Computed values

At the PBEsol level, Sc3S2 (R-3m) (+1.2% uniaxial strain along [0001]) shows a resistivity times mean free path, ρλ (along c) of 16.61 10⁻¹⁶ Ω m², an energy relative to the unstrained cell of 0.966 meV/atom and a uniaxial stress, positive in tension of 1.380 GPa.
According to r2SCAN, rhombohedral Ti₂Cu₂C (R-3m) (fixed Ti₂Au₂C cell) has a resistivity times mean free path, ρλ (along c) of 23.22 10⁻¹⁶ Ω m².
According to r2SCAN, hexagonal CaRu₃B₂ (P6/mmm) (fixed CaCo₃B₂ cell) has a resistivity times mean free path, ρλ (along c) of 4.099 10⁻¹⁶ Ω m².
At the r2SCAN level, Cu2In (R3m) (on the lattice of Ag2In) shows a resistivity times mean free path, ρλ (along c) of 10.31 10⁻¹⁶ Ω m².
According to PBEsol, hexagonal Zr₂Cd (P6₃/mmc) has a resistivity times mean free path, ρλ (along c) of 9.682 10⁻¹⁶ Ω m².
At the PBEsol level, trigonal Cd₃Sb₂ (P-3m1) (fixed In₃Sb₂ cell) shows a resistivity times mean free path, ρλ (along c) of 22.79 10⁻¹⁶ Ω m².
At the PBEsol level, tetragonal Lu₂ZrInO (P4/mmm) (fixed Y₂ZrInO cell) shows a resistivity times mean free path, ρλ (along c) of 14.86 10⁻¹⁶ Ω m².
According to r2SCAN+rVV10, hexagonal YHfB₄ (P6/mmm) has a resistivity times mean free path, ρλ (along c) of 15.52 10⁻¹⁶ Ω m².
According to PBEsol, hexagonal LaIr₃Ge₂ (P6/mmm) has a resistivity times mean free path, ρλ (along c) of 7.081 10⁻¹⁶ Ω m².
According to r2SCAN, BaAgSn (P4/nmm) has a resistivity times mean free path, ρλ (along c) of 384.3 10⁻¹⁶ Ω m².
At the r2SCAN level, tetragonal Al₂Co (P4/mmm) shows a resistivity times mean free path, ρλ (along c) of 17.87 10⁻¹⁶ Ω m².
According to PBEsol, tetragonal CaAuZn₂Sn (I4mm) has a resistivity times mean free path, ρλ (along c) of 10.87 10⁻¹⁶ Ω m².